Computed values

Q: What does GGA-PBEsol give for K2InBiI4Br2 (P1) (remark: doubtful)?
A: The mean electronic relative permittivity is 6.276 and the long-wavelength refractive index (mean over directions) is 2.505.

Task: estimate the MACE-MPA-0 (machine-learned potential) result for Y2Ag2Ga (Cmmm).
Answer: bulk modulus 62 GPa

Task: estimate the GGA-PBEsol result for Z-phase NbCrN.
Answer: lowest optical phonon at the zone centre (negative if imaginary) 138.8 cm⁻¹

Task: estimate the r²SCAN result for HfPt2Se3Te3 (P3m1).
Answer: density of states within about 0.2 eV of the Fermi level 0.215 states/eV per atom